Calculated properties

We ran B1WC on AlGa₅P₂Sb₄ [No. 5] and found that its calculated direct gap Eg,dir is 1.237 eV. When BGaN₂ [No. 187] (at p = 1 GPa) is calculated with TASK, the electron effective mass m* is 0.74 m₀.